When the elementary step CH3CH(CH3)OH* → CH3CH(CH3)O* + H* on Br-covered Mo(110) with 5.3 preadsorbed Br atoms per nm² (1.12 nm² cell) is calculated with r2SCAN+rVV10//rev-vdW-DF2 (remark: the same calculation in rev-vdW-DF2 missed its lab check on clean surfaces' barriers; any barrier to entering the layer is left out), the transition-state energy relative to the gas-phase reactant is -0.42 eV.
When the elementary step (CH3)2NNH2* → N(CH3)2* + NH2* on Ru(0001) at an O precoverage of 9.8 nm⁻² (1.02 nm² cell) is calculated with optB88-vdW//rev-vdW-DF2 (remark: the same calculation in rev-vdW-DF2 missed its lab check on clean surfaces' barriers; any barrier to entering the layer is left out), the transition-state energy relative to the gas-phase reactant is -1.41 eV.
We ran RPBE//rev-vdW-DF2 on the reaction Rh(EtCp)(cod)* → Rh(EtCp)* + cod* on Rh(111) precovered with 10.2 H per nm² (1.57 nm² cell, cod: 1,5-cyclooctadiene) (remark: any barrier to entering the layer is left out; DFT didn't follow the whole path) and found that its transition-state energy relative to the gas-phase reactant is 2.39 eV.
We ran rev-vdW-DF2 on the elementary step IrH(CO)4* → Ir(CO)4* + H* on O-covered Ir(111) with 7.8 preadsorbed O atoms per nm² (1.03 nm² cell) (remark: this method missed its lab check on clean surfaces' barriers; the layer rearranges into a higher form than its reference, and a lower one may exist) and found that its transition-state energy relative to the gas-phase reactant is -1.08 eV.